Computed values

[DFT-PBEsol] RhSn2 [Fm-3m, no. 225]: resistivity ρ at 300 K = 13.5 μΩ cm
[DFT-r2SCAN] Sr2CdPbTe4 [P2/m, no. 10] (remark: without LO-TO splitting): maximum zone-center phonon frequency (no LO-TO splitting) = 137 cm⁻¹